Computed values

C18H30CdN4O6S2 [No. 2] / r2SCAN+rVV10 / dE_g/dP: -65.4 meV/GPa / calculated volume deformation potential of the band gap aV: 0.96 eV / calculated change in the smallest direct energy gap per unit volumetric strain: 1.09 eV / modulus of hydrostatic compression: 14.7 GPa
B4Li6O12Zn3 [No. 2] / r²SCAN / dE_g/dP: 56.8 meV/GPa / calculated volume deformation potential of the band gap aV: -4.16 eV / calculated change in the smallest direct energy gap per unit volumetric strain: -4.21 eV / modulus of hydrostatic compression: 73.1 GPa
LaPdSbO6 [P312] / r²SCAN / dE_g/dP: 18.9 meV/GPa / calculated volume deformation potential of the band gap aV: -2.71 eV / calculated change in the smallest direct energy gap per unit volumetric strain: -2.97 eV / modulus of hydrostatic compression: 144 GPa
CaWO4 (calcium wolframate) [No. 141] / r²SCAN / dE_g/dP: 0.6 meV/GPa / calculated volume deformation potential of the band gap aV: -0.04 eV / calculated change in the smallest direct energy gap per unit volumetric strain: -0.04 eV / modulus of hydrostatic compression: 80.7 GPa [lab value: CaWO4 (scheelite, I41/a): pressure slope of the gap -2.1 meV/GPa (direct gap); CaWO4 (tetragonal, I41/a): bulk modulus 80.54 GPa (293 K, Hill average of measured adiabatic single-crystal elastic constants)]
LiScO2 (lithium scandium oxide) [No. 141] / r²SCAN / dE_g/dP: -8.4 meV/GPa / calculated volume deformation potential of the band gap aV: 0.96 eV / calculated change in the smallest direct energy gap per unit volumetric strain: 1.33 eV / modulus of hydrostatic compression: 114 GPa
AgO7P2Sr [No. 14] / r²SCAN / dE_g/dP: 6.5 meV/GPa / calculated volume deformation potential of the band gap aV: -0.40 eV / calculated change in the smallest direct energy gap per unit volumetric strain: -0.46 eV / slope of ln(magnetic moment) vs. ln(volume): -0.01 / modulus of hydrostatic compression: 61.5 GPa
F6MnSr [No. 166] / r2SCAN+U / dE_g/dP: 1.7 meV/GPa / calculated volume deformation potential of the band gap aV: -0.12 eV / calculated change in the smallest direct energy gap per unit volumetric strain: -0.42 eV / slope of ln(magnetic moment) vs. ln(volume): 0.08 / modulus of hydrostatic compression: 67.5 GPa
ordered Cd0.75Zn0.25Te [No. 215] / r2SCAN+rVV10 / dE_g/dP: 79.8 meV/GPa / calculated volume deformation potential of the band gap aV: -3.58 eV / calculated change in the smallest direct energy gap per unit volumetric strain: -3.58 eV / modulus of hydrostatic compression: 44.9 GPa